Computed values

## Na2Mg(SO3)2·2H2O (space group No. 2)
HSE06+D3 results
formation energy: -1.62 eV per atom